## clean Ir(111) surface, surface Ir atom (bonded to H and 9 Ir; 0.1 Å above the adsorbate-free surface's top heavy atom; one of 2 alike) beside the adsorbed product of the step H2 → H* + H* (H2 dissociates at a bond to H), coverage 0.98 per nm²
RPBE ΔSCF on r²SCAN+rVV10 geometries results
remark: the product may have lower forms
Ir 4f7/2 core-electron binding energy (CEBE) from EF on a scale anchored to one measured line: 60.54 eV
EB(Ir 4f7/2) − EB(substrate Ir 4f7/2): -0.27 eV